Simulation summary

formula, space group, method, heat of formation [eV/atom]
AgPdPtZn, "Pmmm, no. 47", HSE06 hybrid DFT, -0.36